First-principles data

We ran DFT (r2SCAN) on an O atom (bonded to 3 In and 1 Zn; 3.10 Å from the defect) at interstitial H (charge -1; as a hydroxyl; nearest metals Ga at 2.7 Å, In at 2.8 Å, In at 2.8 Å, Zn at 2.9 Å and In at 2.9 Å) in amorphous-phase InGaZnO₄ (remark: such values missed their lab check; a learned potential made the glass; it may ionize in a larger cell; metals trap two of the electrons, and in HSE06 such forms are almost never as stable as charge +1) and found that its quadrupole coupling C_Q of ¹⁷O is -2.55 MHz and its field-gradient asymmetry η is 0.70.